First-principles data

Q: What does r²SCAN+rVV10 give for an M-phase (P21/c) HfO2 (-111) film with 6 layers of metal ions and vacuum on both sides (adsorbate-free, 2 Lu substituted for Hf and 1 O removed per 44 Å² cell, Lu at the film center) (remark: not checked against measurements)?
A: The effective coordination number averaged over Lu sites is 6.3, the avg. bond length (Lu) is 2.201 Å, the mean Bader charge qB of lutetium is 2.12 e, the minimum Lu–Lu separation is 4.02 Å, the min. V_O–Lu spacing is 2.21 Å and the average change in the vectors between bonded atoms far from any dopant is 0.06 Å.

Task: estimate the r²SCAN+rVV10//rev-vdW-DF2 result for solid Pd(C12H28NP2Te2)2 (C12H28NP2Te2 has SMILES CC(C)P(=[Te])(N=P([Te-])(C(C)C)C(C)C)C(C)C) (1 formula unit per primitive cell of the P-1 molecular crystal) (remark: the same calculation in rev-vdW-DF2 missed its lab check on differences between like compounds).
Answer: electronic energy change on sublimation (no vibrational terms) 224.3 kJ/mol and enthalpy of sublimation at 298 K, estimated as the static sublimation energy minus 2RT 219.4 kJ/mol

Q: What does ωB97M-V//r²SCAN+rVV10 give for the etch step (*CH2)(*O)2SiF + CH3F(g) → (*O)2SiF2 + *CH2(CH3) (CH3F breaking the Si-C back bond; CH2 in place of one of the site's O neighbours) on silanol-terminated alpha-cristobalite SiO2 (101) surface, 4.9 OH nm⁻², all single silanols (1.63 nm² supercell) (remark: not checked against measurements)?
A: The ΔE_ads before reaction (negative if bound) is -0.34 eV.

Q: What does PBEsol give for Cl_O in the TaN(001)–m-HfO2(001)–TaN(001) capacitor stack (d = 2.2 Å from the electrode's outermost plane, interface 1, 2 Hf + 1 Ta coordination, 7.5×10¹³ cm^-2) (remark: one site in one model; not checked against measurements)?
A: The ΔEf at the gate-electrode Fermi level, Cl2 and O2 molecules as references is 4.26 eV.